Computed values

Task: estimate the harmonic transition-state theory on optB88-vdW//rev-vdW-DF2 result for conversion of surface-bound cyclo[C(CHCH)CHCHCHCHCH] to cyclo[C(CHCH)CCHCHCHCH] by O adatoms, with OH* as co-product, on Ru(10-15) (remark: the same calculation in rev-vdW-DF2 missed its lab check on barriers).
Answer: log10 of the site-normalized forward rate constant in s⁻¹ at unit coverages, 200 °C -3.6, log10 of the site-normalized forward rate constant in s⁻¹ at unit coverages, 300 °C -0.6, log10 of the site-normalized forward rate constant in s⁻¹ at unit coverages, 400 °C 1.5 and log10 of the site-normalized backward rate constant in s⁻¹ at unit coverages, 300 °C 1.8

Task: estimate the harmonic transition-state theory on RPBE//rev-vdW-DF2 result for the elementary step cyclo[CH2CH2CH2CH2CH2]* → cyclo[CH2CH2CH2CH2CH]* + H* on the Mo(111) surface (remark: the reactant is unbound in this method, so this means little).
Answer: log10 of the rate constant of the forward reaction in s⁻¹ at 200 °C 6.3, log10 of the rate constant of the forward reaction in s⁻¹ at 300 °C 7.2 and log10 of the rate constant of the forward reaction in s⁻¹ at 400 °C 7.8